Computed values

crystal; space group; theory; remark; result
MgTaIr2; P4/mmm; HSE03; -; calculated bandgap energy 0.00 eV
Rb3LuBr4Cl2; P-1; r2SCAN+D4; doubtful; directional harmonic mean hole mass ⟨1/m_h*⟩⁻¹ 5.325 mₑ